Computed values

HSE06 (partly with r²SCAN force constants) + T-matrix and Boltzmann transport run on 4H-carborundum (P63mc), substitutional Zn on the C site, 4H, hex. C site, net charge -1, 1 unpaired spin, 1E+20 defects/cc, excl. free-carrier scattering, orientation avg. (remark: the same calculation in r2SCAN missed its lab check on dopants that give free carriers; the defect's scattering is probably a little low; leaves out scattering by the defect's spin or reorientation; rough, as its electronic state depends on the k-points) finished: lattice thermal conductivity at 300 K (free paths limited by boundaries to 20 nm) = 21.8 W/(m K), lattice thermal conductivity at 300 K (free paths limited by boundaries to 100 nm) = 39.6 W/(m K), lattice thermal conductivity at 300 K (free paths limited by boundaries to 1000 nm) = 55.7 W/(m K)